* 4H-SiC (P63mc), Be on Si's site next to P on Si's site, 4H polytype, charge 0, spin 1/2, on the hexagonal site of Si and the quasi-cubic site of Si, about C1 symmetry, nucleus: C with 3 Si at 1.86 Å, with the most spin: PBEsol on HSE06 geometries ¹³C Fermi contact term a 46.0 MHz, ¹³C anisotropic hyperfine parameter b (A∥ = a + 2b) 38.9 MHz, Voronoi spin population of the atom 0.426 electrons
* cubic diamond (carbon), substitutional Si dopant adjacent to a substitutional Be dopant (SiC–BeC), charge -1, spin 1/2, about C3v symmetry, nucleus: C with 3 C at 1.52 Å and 1 Si at 1.75 Å, 1.75 Å from the atom with the most spin, mean of 3 alike: HSE06 ¹³C Fermi contact term a 9.60 MHz, ¹³C anisotropic hyperfine parameter b (A∥ = a + 2b) 2.24 MHz, Voronoi spin population of the atom 0.017 electrons, PAW-sphere s spin population of the atom 0.001 electrons, p-orbital spin population in the atom's PAW sphere 0.007 electrons